Computed values

We ran scalar-relativistic ωB97M-V on an isolated pair of neutral Sb and Ba atoms (lowest electronic state found, head-on collision, by centre-of-mass energy) (remark: not checked against measurements) and found that its r_min at 1000 eV is 0.747 angstrom and its r_min at 3000 eV is 0.536 angstrom. When a neutral B atom interacting with a neutral V atom in vacuum (lowest state found, head-on (180° c.m. scattering), c.m. energies) is calculated with scalar-relativistic MP2 (remark: not checked against measurements), the r_min at 1 eV is 1.313 angstrom, the r_min at 3 eV is 1.240 angstrom, the r_min at 10 eV is 1.084 angstrom, the r_min at 100 eV is 0.692 angstrom, the r_min at 300 eV is 0.4961 angstrom and the r_min at 1000 eV is 0.3081 angstrom. We ran scalar-relativistic MP2 on a neutral Be atom interacting with a neutral Mg atom in vacuum (lowest state found, head-on (180° c.m. scattering), c.m. energies) (remark: not checked against measurements; less sure, as one determinant describes the pair poorly) and found that its r_min at 10 eV is 1.299 angstrom and its r_min at 30 eV is 0.887 angstrom. When a neutral Sr atom interacting with a neutral Tc atom in vacuum (lowest state found, head-on (180° c.m. scattering), c.m. energies) is calculated with scalar-relativistic Hartree-Fock (remark: not checked against measurements), the r_min at 3 eV is 2.255 angstrom, the r_min at 10 eV is 1.756 angstrom, the r_min at 30 eV is 1.450 angstrom, the r_min at 100 eV is 1.157 angstrom, the r_min at 300 eV is 0.912 angstrom and the r_min at 1000 eV is 0.657 angstrom. We ran scalar-relativistic r²SCAN on a neutral Se atom interacting with a neutral Ba atom in vacuum (lowest state found, head-on (180° c.m. scattering), c.m. energies) (remark: not checked against measurements) and found that its r_min at 1000 eV is 0.683 angstrom and its r_min at 3000 eV is 0.4803 angstrom. We ran scalar-relativistic Hartree-Fock on a neutral Zn atom interacting with a neutral Cd atom in vacuum (lowest state found, head-on (180° c.m. scattering), c.m. energies) (remark: not checked against measurements) and found that its r_min at 1000 eV is 0.624 angstrom and its r_min at 3000 eV is 0.4516 angstrom. When a neutral F atom interacting with a neutral Y atom in vacuum (lowest state found, head-on (180° c.m. scattering), c.m. energies) is calculated with scalar-relativistic PBE0 (remark: not checked against measurements), the r_min at 1000 eV is 0.4466 angstrom and the r_min at 3000 eV is 0.2917 angstrom. When a neutral Kr atom interacting with a neutral Ag atom in vacuum (lowest state found, head-on (180° c.m. scattering), c.m. energies) is calculated with scalar-relativistic CCSD(T) (remark: not checked against measurements), the r_min at 3000 eV is 0.4707 angstrom. When a neutral N atom interacting with a neutral Fe atom in vacuum (lowest state found, head-on (180° c.m. scattering), c.m. energies) is calculated with scalar-relativistic MP2 (remark: not checked against measurements; far from CCSD(T), as second order isn't enough), the r_min at 1 eV is 1.171 angstrom, the r_min at 3 eV is 1.130 angstrom and the r_min at 10 eV is 1.030 angstrom. When a neutral Br atom interacting with a neutral Ta atom in vacuum (lowest state found, head-on (180° c.m. scattering), c.m. energies) is calculated with scalar-relativistic Hartree-Fock (remark: not checked against measurements; lacks spin-orbit coupling, which matters here), the r_min at 1 eV is 1.939 angstrom, the r_min at 3 eV is 1.861 angstrom, the r_min at 10 eV is 1.690 angstrom, the r_min at 30 eV is 1.462 angstrom and the r_min at 100 eV is 1.176 angstrom. We ran scalar-relativistic r²SCAN on a neutral Fe atom interacting with a neutral Sb atom in vacuum (lowest state found, head-on (180° c.m. scattering), c.m. energies) (remark: not checked against measurements) and found that its r_min at 1000 eV is 0.616 angstrom and its r_min at 3000 eV is 0.4419 angstrom. When an isolated pair of neutral Mg and Al atoms (lowest electronic state found, head-on collision, by centre-of-mass energy) is calculated with scalar-relativistic Hartree-Fock (remark: not checked against measurements), the r_min at 1000 eV is 0.3562 angstrom and the r_min at 3000 eV is 0.2189 angstrom.